Computed values

[DFT-r2SCAN] hexagonal AgBi2In (#187), lattice fixed to that of AgInSn2: mean nearest-neighbour distance = 2.886 Å, ⟨d⟩ from the Bi site to its 6 NNs = 3.000 Å